Computed values

With r²SCAN+rVV10, we obtain for a free-standing brookite TiO2(111) slab with 4 cation layers (indexing cell 9.2 Å × 5.4 Å × 5.1 Å, HF uptake of 4 per 74 Å² per side) (remark: the same calculation in HSE06 missed its lab check; sensitive to the arrangement of H; the k-mesh can miss a band edge) an ionisation energy from the bulk band edge (mean of both faces) of 8.09 eV.
With collision-limit rate theory on r²SCAN-D4//ωB97X-D3(BJ), we obtain for the gas-phase conversion of Hf(NH2)3Cl to Hf(NH2)4 via protonolysis by NH3 with release of HCl (remark: the same calculation in ωB97M-V missed its lab check on rates; no saddle was found, and the real rate may be far lower) a log10 rate constant (upper bound, cm3 molecule-1 s-1, 100 °C, high-P limit) of -25.1, a log10 rate constant (upper bound, cm3 molecule-1 s-1, 200 °C, high-P limit) of -21.7, a log10 rate constant (upper bound, cm3 molecule-1 s-1, 300 °C, high-P limit) of -19.4 and a log10 rate constant (upper bound, cm3 molecule-1 s-1, 400 °C, high-P limit) of -17.8.
Calculations on the etch step *GaF3 + *O + HF(g) + H2O(g) → *GaF3-F + *O-H + H2O(g) (HF splitting its H-F bond over GaF3 and O, with H2O as the proton's relay) on β-Ga2O3(010) fluorinated to 2.9 terminal F and 8.7 bridging F per nm² (computational cell spanning 1.37 nm² in the surface plane) with HSE06-D3(BJ)//r²SCAN+rVV10 (remark: the surface is metastable, as it has a lower form) yield a calculated gap between the highest occupied and lowest unoccupied levels of the thin slab before reaction, including surface states of 4.51 eV, an E_HOMO (slab, before reaction, vs. vacuum) of -9.86 eV, an E_LUMO (slab, before reaction, vs. vacuum) of -5.35 eV, a calculated thin-slab E_gap incl. surface states after reaction and desorption of any volatile product of 4.57 eV, a highest occupied energy level of the slab relative to vacuum after the reaction step and removal of any gaseous product of -10.35 eV and a vacuum-aligned lowest unoccupied level of the product slab, free of gaseous products of -5.79 eV.
Calculations on a pair made of substitutional Ta on the Zr site and substitutional Cl on the O site in monoclinic zirconium dioxide (charge -1, spin 1/2, on the O site with 3 Zr at a mean 2.09 Å, about C1 symmetry, nucleus: Cl with 1 Ta at 2.39 Å, 2 Zr at 2.45 to 2.60 Å and 3 O at 2.62 to 2.73 Å, part of the defect, 2.39 Å from the atom with the most spin) with HSE06 (remark: this charge is never the stable one; the isotropic part lacks core polarization; in a test radical the isotropic part was over 25% off the all-electron value) yield a smallest-magnitude principal value of the ³⁵Cl hyperfine tensor of 0.40 MHz, an intermediate-magnitude principal value of the ³⁵Cl hyperfine tensor of 0.81 MHz and a largest-magnitude principal value of the ³⁵Cl hyperfine tensor of -2.13 MHz.
With harmonic transition-state theory on r²SCAN+rVV10//rev-vdW-DF2, we obtain for the reaction Al(C2H5)3I* → Al(C2H5)2I* + C2H5* on Al/Sc-terminated Al3Sc(111) (remark: the same calculation in rev-vdW-DF2 missed its lab check on barriers; an adsorbate has partly split; the barrier may be far too high, as the top wasn't joined to the reactant; no saddle, as the path falls straight to the products) a lg(k_rev/s⁻¹) at 300 °C, site-normalised, unit coverages of 1.3.
Calculations on the oxidation of the Ge–Si bond in SiGe (modeled as a Ge(OH)3-SiH3 cluster) by H2O2 together with F⁻ in aqueous solution (nonconcerted oxidation, 3 additional explicit H₂O, 1 M preformed etchant complex) with LC-ωPBE-D3(BJ)/SMD//B3LYP-D4 (remark: this method missed its lab check; B3LYP-D4 and ωB97M-V disagree, so the saddle may be misplaced; ωB97M-V's barriers for Ge and SiGe are far above those from measured etch rates) yield a maximum Gibbs energy rise from the reactants or any minimum to a later transition state at 25 °C of 101.4 kJ mol⁻¹ and a log10 of the pseudo-first-order Eyring rate constant per bond in s⁻¹ at 25 °C and 1 mol/L preassociated etchant of -5.0.
Calculations on HCO adsorbed on Ru(0001) already carrying 4.9 C2H5 adsorbates per square nanometre (1.02 nm² of surface per periodic cell) with RPBE//rev-vdW-DF2 (remark: the same calculation in rev-vdW-DF2 missed its lab check on clean surfaces; an adsorbed state may be short-lived; the layer has a lower arrangement that the search missed; the search may have missed a lower arrangement of the layer) yield a weakening of adsorption relative to the clean surface (positive if weaker) of 0.28 eV.
With r²SCAN+rVV10, we obtain for the reaction Ge-S + HBr → Ge-Br + H-S of one molecule with one Ge-S bond in GeS2 glass (one site picked for a low-lying product, d(Ge–S) = 2.14 Å, ∠Ge–S–Ge = 104°, attacked Ge bound to 3 S, leaving S to 2 Ge) (remark: this method missed its lab check on reaction energies; a learned potential made the glass; the molecule splits at another bond first; the attacked bond doesn't fully break) a ΔE_r with respect to the isolated gas molecule and the empty glass host (exothermic if < 0) of -1.09 eV.
Calculations on substitutional Hg on the Ti site in tetragonal STO (defect charge -1, electron spin 1/2, point symmetry ~C1) with PBEsol on HSE06 geometries (remark: this charge is never the stable one; some of the distortion may be the host's own) yield a spin population summed over all Hg atoms of 0.24 electrons, a spin population summed over all O atoms of 0.71 electrons, a spin population summed over all Sr atoms of -0.01 electrons and a spin population summed over all Ti atoms of 0.06 electrons.
Calculations on a Ga atom (bonded to 4 O at 1.82 to 1.91 Å) (the 3rd highest in coupling of 3 such) in amorphous InGaO_x (In/Ga = 1/1) (quenched structure 6, no defects) with r²SCAN with semicore states (remark: such values missed their lab check; a learned potential made the glass) yield a C_Q (e²qQ/h) of ⁷¹Ga of -12.7 MHz.
With binary-encounter-Bethe (BEB) theory on Hartree-Fock orbitals with an ωB97M-V threshold, we obtain for gaseous TeCl(OSiMe3) (name: chloro(trimethylsiloxo)tellurium) (remark: not checked against measurements) a rate coefficient for ionization by electron impact (Maxwell–Boltzmann distribution, k_BT_e = 2 eV) of 6.8e-16 m³/s, a rate coefficient for ionization by electron impact (Maxwell–Boltzmann distribution, k_BT_e = 3 eV) of 4.7e-15 m³/s, a rate coefficient for ionization by electron impact (Maxwell–Boltzmann distribution, k_BT_e = 5 eV) of 2.9e-14 m³/s and a rate coefficient for ionization by electron impact (Maxwell–Boltzmann distribution, k_BT_e = 10 eV) of 1.4e-13 m³/s.
With LAK on r²SCAN geometries, we obtain for an O atom (bonded to 4 In at 2.10 to 2.27 Å) in amorphous In-Zn oxide (In:Zn = 2:1) (defect-free, quenched sample 6) (remark: such values missed their lab check; a learned potential made the glass) an oxygen-17 quadrupolar coupling C_Q of -1.78 MHz.